Simulation summary

Q: What does GGA-PBEsol give for Sr$_{2}$ScNbO$_{6}$ [C2/m]?
A: The electron band mass is 0.71 m_e.

Q: What does GGA-PBEsol give for BaSrAlTaO$_{6}$ [F$\bar{4}$3m]?
A: The electron band mass is 0.80 m_e.

Task: estimate the vdW-DF result for Li$_{2}$HfI$_{6}$ [R$\bar{3}$] (remark: doubtful).
Answer: electron band mass 1.73 m_e

Task: estimate the GGA-PBEsol result for BiTeF [R-3m].
Answer: electron band mass 0.14 m_e